Simulation summary

We ran r2SCAN on CaPd₂Ag₄ (space group No. 139) and found that its D(E) averaged from about 0.2 eV below to about 0.2 eV above EF is 0.296 states/eV per atom.
We ran r2SCAN+D4 on black P (-2.25% uniaxial strain along [100]) and found that its D(E) averaged from about 0.2 eV below to about 0.2 eV above EF is 0.015 states/eV per atom, its strain energy Es is 6.096 meV atom⁻¹ and its uniaxial stress (tension positive) is -4.475 GPa.
We ran HSE12s on Zr2SnN (space group R3m) and found that its D(E) averaged from about 0.2 eV below to about 0.2 eV above EF is 0.320 states/eV per atom and its avg. Fermi velocity vF is 7.420 10⁵ m/s.
When Zr₃CN₂ (space group No. 189) is calculated with r2SCAN+D3(BJ)-ATM, the D(E) averaged from about 0.2 eV below to about 0.2 eV above EF is 0.539 states/eV per atom.